r2SCAN+rVV10 run on BCl3 on clean amorphous Al2O3, not dissociated, surface concentration 0.90E14 cm-2 (remark: one small patch, and a learned potential made the glass; at best metastable, as a reacted form is lower in r2SCAN+rVV10; a bond of the surface opens) finished: shortest bond from adsorbate Cl to surface Al = 2.40 Å, shortest bond from adsorbate B to surface O = 1.43 Å, largest Δd(B-Cl) on adsorption = 0.229 Å